one Br atom on free-standing graphene with a six-atom hole (one ring) whose 6 rim atoms are replaced by O / rev-vdW-DF2 on r²SCAN+rVV10 geometries (remark: barely checked against measurements) / ΔE_trap at the deepest site (relative to a pristine-sheet adatom, negative if trapped): -0.14 eV